Calculations on Ba4SiGeO8 in Pm with LAK (remark: doubtful: it includes the strain energy of another functional's geometry) yield a mixing energy relative to Ba2SiO4 and Ba2GeO4 in the P21/m structure of 6.075 meV atom⁻¹.